DFT results

r²SCAN gives TaScN2 (11-20) (P6_3/mmc) a r2SCAN-calculated energy of nondissociative adsorption of H2O of -1.20 eV. r²SCAN predicts that CoWB (1 1 2) (Pnma) has a r2SCAN-calculated energy of nondissociative adsorption of H2O of -0.99 eV.